Calculated properties

At the r2SCAN+rVV10 level, a (021)-oriented surface of Mg₈CuAg₇Sb₈ in C2, #5 (remark: may be polar) shows a surface energy of 0.8 J/m².
According to HSE06 hybrid DFT, Pt₂IrTeSe₅ in P2/m, #10 has a computed band gap of 0.3 eV.
At the r2SCAN meta-GGA level, Mg₄SnW₂O₁₂ in R-3, #148 shows an electronic permittivity of 4.37, a lowest optical vibration at Γ of 123 cm⁻¹ and a highest vibration at Γ, with the longitudinal shift of 838 cm⁻¹.
At the Ziman's formula (on r2SCAN's electron-phonon coupling, with PBEsol's spin-orbit correction) level, orthorhombic W₂C shows a rise of the phonon-limited resistivity with temperature at 300 K of 0.380 % per K.